- InAlN2 (R-3m, No. 166): DFT-LDA bulk modulus 228 GPa
- AlB2-type MgB2 (P6/mmm), -1.5% uniaxial strain along [11-20], other dimensions held: PET-OMat-S (machine-learned potential) energy relative to the unstrained cell 3.033 meV/atom, uniaxial stress, positive in tension -6.661 GPa